Task: estimate the r²SCAN+rVV10 result for Mn substituting for Al at the coincidence interface of NiAl(110) with two sheets of graphene (one solute atom per 1.04 nm², matched at 9:20 surface cells, rotated by 30°, graphene strained by 0.8% and -1.2%) (remark: not checked against measurements; an idealized interface, with no sites tried inside the graphene).
Answer: free-surface segregation energy from a substitutional site in bulk NiAl (negative if bound), solute on the NiAl fracture surface 0.04 eV